[optB88-vdW on rev-vdW-DF2 geometries] pristine (110) surface of rutile TiO2, ordered monolayer of the carboxylic acid C9H18O2 (R-COOH → RCOO* + H*, R = octyl, H* on a surface anion), 2.61 molecules/nm², 1 per cell (remark: this kind of calculation missed its lab check; sensitive to the slab's thickness; such changes were mostly too negative): coating-induced vacuum level shift without band bending = -1.42 eV
[r²SCAN+rVV10 on rev-vdW-DF2 geometries] clean Ru(0001), ordered monolayer of the amine C10H6F17N (R-NH2 → RNH2*, R = 1H,1H,2H,2H-perfluorodecyl), 2.27 molecules/nm², 1 per cell (remark: this kind of calculation missed its lab check; such changes were mostly too negative): work function shift ΔΦ on coating = -1.10 eV
[rev-vdW-DF2] bare (-111) surface of the monoclinic polymorph of ZrO2, ordered monolayer of the sulfonic acid C6H6O3S (R-SO3H → RSO3* + H*, R = phenyl, H* on a surface anion), 4.51 molecules/nm², 2 per cell (remark: this kind of calculation missed its lab check; such changes were mostly too negative): coating-induced vacuum level shift without band bending = -1.38 eV
[BEEF-vdW on rev-vdW-DF2 geometries] bare Rh(111), ordered monolayer of the alkyne C20H38 (R-C≡CH → RCC* + ½ H2, R = octadecyl), 4.6 molecules per nm², 2 per cell (remark: this kind of calculation missed its lab check; such changes were mostly too negative): work function shift ΔΦ on coating = -1.28 eV